Calculations on the (100) facet of WYN$_{3}$ (space group #40) (7.5 Å thick) with PBEsol yield an E$_{vac}$ − E$_{VBM}$ of 4.50 eV. Calculations on a 2D sheet of YLiI$_{4}$ (space group #10) (1-layer-thick film) with LDA yield an E$_{vac}$ − E$_{VBM}$ of 6.40 eV. With HISS, we obtain for the (010) facet of ZnHgCdSe$_{3}$ (space group #8) (4.2 Å thick) an E$_{vac}$ − E$_{VBM}$ of 6.45 eV. With PBEsol, we obtain for the (11$\bar{2}$0) facet of ordered Sn$_{0.4}$Ge$_{0.6}$Se$_{0.4}$Te$_{0.6}$ (space group #160) (6.3 Å thick) an E$_{vac}$ − E$_{VBM}$ of 4.68 eV. Calculations on the (001) facet of perovskite CrInO$_{3}$ (10.3 Å thick) with HSE06 (remark: not the ground state) yield an E$_{vac}$ − E$_{VBM}$ of 6.24 eV. Calculations on the (110) facet of HgSr$_{2}$AsSb (space group #36) (8.8 Å thick) with PBEsol yield an E$_{vac}$ − E$_{VBM}$ of 2.94 eV. Calculations on P substituting for S (site 2 of 2) in a sheet of In4Se3S (1 in 4) with r2SCAN yield an E$_{vac}$ − E$_{VBM}$ of 6.05 eV. With LDA, we obtain for the (110) facet of ordered MgSe$_{0.5}$Te$_{0.5}$ (space group #123) (17.1 Å thick) an E$_{vac}$ − E$_{VBM}$ of 5.34 eV. Calculations on the (100) facet of alpha-YSF (space group #129) (3.7 Å thick) with r2SCAN+D3(BJ)+SOC yield an E$_{vac}$ − E$_{VBM}$ of 6.73 eV. Calculations on the (311) facet of fluorite CaF$_{2}$ (4.9 Å thick) with r2SCAN yield an E$_{vac}$ − E$_{VBM}$ of 6.95 eV. As measured, CaF2 (Fm-3m) has an ionisation energy of 11.96 eV (printed as work function, counted from valence band top). Calculations on the (010) facet of ordered Mg$_{0.5}$Zn$_{0.5}$S (space group #62) (5.5 Å thick) with r2SCAN yield an E$_{vac}$ − E$_{VBM}$ of 5.84 eV. With PBEsol, we obtain for the (010) facet of PdRbCsSe$_{2}$ (space group #44) (7.6 Å thick) an E$_{vac}$ − E$_{VBM}$ of 3.78 eV.